When initially bare Ni(100), after adsorbing 1.0 N per nm² (0.96 nm² cell) is calculated with r2SCAN+rVV10 (remark: from a provisional projection; its electronic state is in doubt), the initial-state average ICOHP of the back bonds to Ni left unbroken, for surface Ni that gains 1 added N neighbors is -1.11 eV and the mean ICOHP per intact Ni–Ni back bond in the modified surface, surface Ni carrying 1 added N is -0.93 eV.
We ran r2SCAN+rVV10 on Cl-covered NiAl(110) at a coverage of 8.7 Cl atoms/nm², starting from the clean surface (A = 0.92 nm² per surface cell) (remark: from a provisional projection) and found that its ICOHP_avg,before of retained Al–Ni back bonds for surface Al that ends up bonded to 2 added Cl is -1.42 eV and its ⟨ICOHP⟩ of intact Al–Ni backbonds, after modification, surface Al with 2 added Cl is -1.31 eV.